First-principles data

1. KBe2BO3F2 (R32), started as C2: PBE+D3 energy relative to the R32 structure 0.000 meV/atom